Calculations on RbAg₁₅Ga₁₆Se₂₄S₈ [P1, triclinic] with HSE yield a net magnetization of 0.0 μB per atom.